Calculated properties

- L12 NiAu3: r²SCAN (remark: doubtful) average DOS within approximately ±0.2 eV of the Fermi level 0.742 states/eV per atom, average Fermi velocity 4.418 10⁵ m/s
- FeCrV2 (Fm-3m): PBEsol average DOS within approximately ±0.2 eV of the Fermi level 0.503 states/eV per atom, average Fermi velocity 2.770 10⁵ m/s
- AgZn3 (P-6m2): r²SCAN+rVV10 (remark: doubtful) average DOS within approximately ±0.2 eV of the Fermi level 0.201 states/eV per atom, average Fermi velocity 12.13 10⁵ m/s
- AuMoZr2 (P4/mmm): AM05 average DOS within approximately ±0.2 eV of the Fermi level 0.789 states/eV per atom, average Fermi velocity 3.975 10⁵ m/s